DFT results

formula; space group; system; functional; result
NaLiCu2Se2; P4mm; -; GGA-PBEsol; "shear modulus (Hill average) 18.99 GPa; Young's modulus (Hill average) 48.87 GPa; elastic constant C11 102.8 GPa; elastic constant C12 12.45 GPa"
ordered Ge0.5Si0.5O2 (110); C222_1, No. 20; t_film = 10.0 Å; HSE06@PBE; calculated smallest direct gap 5.561 eV